Simulation summary

Calculations on the reaction O-[C3H9Si]* + Ru(EtCp)2 → O-Ru(EtCp)* + [C3H9Si]EtCp (Ru(EtCp)2 = bis(ethylcyclopentadienyl)ruthenium) at a full inhibitor layer of hexamethyldisilazane (bound by SiMe3(NHSiMe3) + H* → SiC3H9* + SiC3H11N; 0.7 per nm²) on methyl-terminated amorphous SiO₂ with residual OH (2.8 Si-CH₃ and 1.4 OH per nm²), a model of SiOCH (A = 1.45 nm² per cell) with HSE06-D3(BJ)//r²SCAN+rVV10 (remark: not checked against measurements; from a constrained structure, not a true saddle; one patch of a glass that a learned potential made; the slab may have a lower form) yield an apparent activation energy relative to the separated reactants of 3.84 eV and an activation barrier from the adsorbed state of 4.68 eV.